Calculated properties

Crystal & Symmetry & System & Functional & Result \\
\hline
BeMg2SeTe2 & Imm2 & under biaxial strain of -2.4% in the (010) plane & DFT-PBEsol & median of the energy distribution of optical transitions 5.148 eV; strain energy per atom 7.355 meV per atom; avg. in-plane stress (+ = tension) -1.797 GPa \\
Sr4Al2Ge2AsP & Pm & - & DFT-r2SCAN & median of the energy distribution of optical transitions 2.635 eV \\
Xe & Im-3m & at a pressure of 0.5 GPa & r2SCAN+D4 & median of the energy distribution of optical transitions 10.68 eV \\
In4GaB2P7 & Imm2 & +2% biaxial strain in the (010) plane & DFT-PBEsol & median of the energy distribution of optical transitions 3.792 eV; strain energy per atom 7.072 meV per atom; avg. in-plane stress (+ = tension) 2.856 GPa \\
ordered In0.5Al0.5Cl3 & C2 & +1% uniaxial deformation along [100] & EV93 & median of the energy distribution of optical transitions 9.815 eV \\
FeO4 & C2/c & at 1.5 GPa & r2SCAN+D3(BJ) & median of the energy distribution of optical transitions 2.100 eV \\
TeO3 & P-421c & - & r2SCAN+D3(BJ) & median of the energy distribution of optical transitions 5.881 eV \\
SeOCl2 & P21/m & at 0.5 GPa & r2SCAN+D3(BJ) & median of the energy distribution of optical transitions 6.207 eV \\
4H-ZnS & - & under biaxial strain of +1% in the (11-20) plane & G0W0+BSE & median of the energy distribution of optical transitions 6.133 eV \\
Ga2Al4P5As & P3m1 & under biaxial strain of -1.5% in the (0001) plane & DFT-PBEsol & median of the energy distribution of optical transitions 4.528 eV; strain energy per atom 5.662 meV per atom; avg. in-plane stress (+ = tension) -2.905 GPa \\
Mg2Cd2S3Se & Pmm2 & - & DFT-r2SCAN & median of the energy distribution of optical transitions 6.639 eV \\
wurtzite-derived Mg2PN3 & - & - & DFT-PBEsol & median of the energy distribution of optical transitions 8.795 eV \\